Calculated properties

| compound | case | theory | remark | segregation energy of gallium relative to the middle of the film, negative if favourable [eV per Ga] |
|---|---|---|---|---|
| slab model of the monoclinic Hf0.5Zr0.5O2 (-111) surface (P21/c, free-standing, 6 cation layers) | alternating Hf/Zr cation planes, unpassivated, 2 Ga_Hf + 1 V_O per 44 Å² surface cell, dopants in the subsurface (second) cation layer | r2SCAN+rVV10 | this method missed its lab check; includes a move of the O vacancy to the surface | -0.321 |